DFT results

We ran PET-OMAD-S (machine-learned potential) on VWNbRu [F-43m] and found that its Voigt–Reuss–Hill shear modulus is 99.26 GPa, its Young's modulus (Voigt–Reuss–Hill average) is 261.4 GPa, its stiffness matrix element C11 is 380.5 GPa, its stiffness matrix element C12 is 166.1 GPa, its stiffness matrix element C44 is 94.31 GPa and its Poisson's ratio from the Hill-averaged bulk and shear moduli is 0.317.
We ran r2SCAN+rVV10 on Y2Mn2CoNiGe4 [C222] and found that its formation enthalpy is -0.6 eV atom⁻¹.
When Hf3TaN3 [R3m] (on the lattice of Hf3ZrN3) is calculated with DFT-r2SCAN, the density of states within about 0.2 eV of the Fermi energy is 0.375 states/eV per atom.
We ran N12 on VTa2Mo [P4/mmm] and found that its lowest zone-centre optic mode frequency (negative when imaginary) is 91.41 cm-1.
We ran DFT-r2SCAN on ordered Sn0.25Si0.625Ge0.125 [Pm] and found that its volume per atom is 24 Å3/atom.
When NbVNi2 [Imma] is calculated with PET-OMat-S (machine-learned potential), the Voigt–Reuss–Hill shear modulus is 49.60 GPa, the Young's modulus (Voigt–Reuss–Hill average) is 136.5 GPa, the frequency of the highest optical mode at Γ in the computed cell is 268.7 cm-1, the enthalpy of mixing ΔH_mix from the P4/nmm end members NbNi and VNi is 37.42 meV per atom, the Poisson's ratio from the Hill-averaged bulk and shear moduli is 0.376 and the polycrystalline P-wave velocity is 5.556 km s⁻¹.
We ran DFT (LDA) on BeHgZn2S4 [R3m] (+0.75% uniaxial strain along [1-100]) and found that its theoretical VBM–CBM gap is 0.8 eV.
We ran DFT-HSE06 on AuInTe4 [C2/m] (remark: without LO-TO splitting) and found that its highest optical phonon frequency at Γ is 184 cm-1.
When Rh3Pd3Zn3InGa2 [Cmm2] (at 4 GPa) is calculated with DFT-r2SCAN, the d_max from Ga to its first coordination shell is 3.088 Å and the volumetric strain is -2.157 %.
When ordered PbS0.6Se0.4 [R-3m] (-1.5% uniaxial strain along [0001]) is calculated with r2SCAN+rVV10, the theoretical Eg (direct) is 0.521 eV.
When HfPbO4 [P-421m] (on the lattice of HfSnO4) is calculated with r2SCAN0, the theoretical Eg (direct) is 4.268 eV.
We ran DFT-HSE06 on ordered Ga0.75Al0.25Sb [Amm2] (+2.4% uniaxial strain along [001]) and found that its d_max from Ga to its first coordination shell is 2.673 Å and its mean strain normal to the load axis is -0.692 %.
When weberite-type La3TaO7 [Cmcm] (-3% uniaxial strain along [010]) is calculated with DFT-HSE06, the theoretical Eg (direct) is 4.988 eV. Experiment gives unstrained La3TaO7 (orthorhombic weberite, Cmcm) a band gap of 4.6 eV.
We ran DFT-PBEsol on CsNaSn2Cl6 [R3] and found that its low-frequency dielectric constant is 21.
When NiPtCl6 [R-3] is calculated with DFT-PBEsol, the net magnetization is 0.2 Bohr magnetons per atom.
When TiTa3 [C2/m] is calculated with DFT-r2SCAN, the volume per atom is 18 Å3/atom.